According to r²SCAN, an O atom (of a hydroxyl; neighbours Ga at 1.88 Å (which has 4 O), Zn at 2.17 Å (4 O); H at 0.972 Å; 0.97 Å from the defect) at interstitial H (charge +1; as a hydroxyl; nearest metals Ga at 2.4 Å, Zn at 2.7 Å, Zn at 2.9 Å, Zn at 2.9 Å and Ga at 3.1 Å) in low-density amorphous InGaZnO4 (5.24 g/cm³) (remark: such values missed their lab check; a learned potential made the glass; the sign means little, as η is near 1) has a nuclear quadrupole coupling constant C_Q of ¹⁷O of -6.44 MHz and a quadrupolar asymmetry parameter η_Q of 0.93.
According to LAK on r2SCAN geometries, an O atom (bonded to 4 In; 3.72 Å from the defect) at interstitial H (charge +1; as a hydroxyl; nearest metals In at 2.6 Å, In at 2.7 Å, In at 2.7 Å, In at 2.8 Å and In at 3.0 Å) in a-InZnO (In:Zn = 5:1) (remark: such values missed their lab check; a learned potential made the glass) has a nuclear quadrupole coupling constant C_Q of ¹⁷O of -1.06 MHz.
According to LAK on r2SCAN geometries, an O atom (bonded to 4 In; 3.51 Å from the defect) at interstitial H (charge -1; as a hydroxyl; nearest metals In at 2.5 Å, Zn at 2.7 Å, In at 2.7 Å, In at 2.8 Å and In at 3.1 Å) in amorphous phase of In-Ga-Zn-O with 3:1:1 cation stoichiometry (remark: such values missed their lab check; a learned potential made the glass; it may ionize in a larger cell; metals trap two of the electrons, and in HSE06 such forms are almost never as stable as charge +1; includes a lasting rearrangement of the glass) has a nuclear quadrupole coupling constant C_Q of ¹⁷O of -2.68 MHz.
At the HSE06 on r2SCAN geometries level, an O atom (bonded to 3 In and 1 Zn; 3.43 Å from the defect) at interstitial H (charge -1; as H on metal; nearest metals In at 1.9 Å, In at 2.0 Å, Zn at 3.1 Å, Zn at 3.3 Å and Zn at 3.5 Å) in amorphous phase of In-Ga-Zn-O with 2:1:2 cation stoichiometry (remark: such values missed their lab check; a learned potential made the glass; usually not the lowest form at this charge; includes a lasting rearrangement of the glass) shows a nuclear quadrupole coupling constant C_Q of ¹⁷O of -2.80 MHz.
At the HSE06 on r2SCAN geometries level, an O atom (bonded to 2 In, 1 Ga and 1 Zn; 3.97 Å from the defect) at interstitial H (charge -1; as a hydroxyl; nearest metals Zn at 2.7 Å, Ga at 2.7 Å, Zn at 2.7 Å, In at 2.8 Å and In at 3.0 Å) in amorphous In-Ga-Zn oxide (In:Ga:Zn = 4:2:3) (remark: such values missed their lab check; a learned potential made the glass; metals trap two of the electrons, and in HSE06 such forms are almost never as stable as charge +1; includes a lasting rearrangement of the glass; the sign means little, as η is near 1) shows a nuclear quadrupole coupling constant C_Q of ¹⁷O of 1.37 MHz.
At the HSE06 on r2SCAN geometries level, an O atom (bonded to 2 In and 1 Zn at 1.90 to 2.06 Å) in amorphous In-Ga-Zn oxide (In:Ga:Zn = 3:1:2) (defect-free, quenched sample 1) (remark: such values missed their lab check; a learned potential made the glass) shows a nuclear quadrupole coupling constant C_Q of ¹⁷O of 5.60 MHz.
According to r²SCAN, an O atom (bonded to 3 Ga; 3.01 Å from the defect) at an O vacancy holding one H (charge -1; as H on metal; the missing O was bonded to 3 Ga; nearest metals Ga at 1.6 Å, Ga at 1.6 Å, Ga at 2.1 Å, Ga at 3.3 Å and Ga at 3.4 Å) in amorphous Ga2O3 (remark: such values missed their lab check; a learned potential made the glass; metals trap two of the electrons, and in HSE06 such forms are almost never as stable as charge +1) has a nuclear quadrupole coupling constant C_Q of ¹⁷O of 4.23 MHz and a quadrupolar asymmetry parameter η_Q of 0.25.
At the r²SCAN level, an O atom (bonded to 1 Ga and 3 Zn at 1.85 to 2.26 Å) in a-GaZnO (Ga:Zn = 1:2) (pristine, quenched model 2) (remark: such values missed their lab check; a learned potential made the glass) shows a nuclear quadrupole coupling constant C_Q of ¹⁷O of 2.23 MHz and a quadrupolar asymmetry parameter η_Q of 0.78.